Simulation summary

We ran WC on K$_2$NaAuO in P4/mmm and found that its calculated smallest direct gap is 0.857 eV.